Simulation summary

Crystal	Space group	Case	Theory	Remark	Apparent carrier density from the size of the mean Hall coefficient at 295 K [×10²² cm⁻³]	Hall mobility at 295 K per nm of mean free path [cm²/(V s)]
LaPt4In	F-43m	r2SCAN-optimized geometry	r2SCAN+SOC + Boltzmann transport with a constant mean free path	the same calculation in r2SCAN missed its lab check; the mean Hall coefficient's sign depends on the scattering that is assumed	4.81	0.538
ZrIr	Cmcm	at the r2SCAN equilibrium geometry, lattice constants ordered a < c < b	r2SCAN+SOC + Boltzmann transport with a constant mean free path	the same calculation in r2SCAN missed its lab check; so anisotropic that a polycrystal's value can lie far from the mean	1.16	2.96
CaZn2Si2	I4/mmm	r2SCAN-optimized geometry	PBEsol + Boltzmann transport with a constant mean free path	the same calculation in r2SCAN missed its lab check	19.9	0.137
LaPdSb	P63/mmc	r2SCAN-optimized geometry	LAK + Boltzmann transport with a constant mean free path	the same calculation in r2SCAN missed its lab check; without dispersion, so weakly bound layers or chains may lie too far apart; so anisotropic that a polycrystal's value can lie far from the mean	0.770	0.597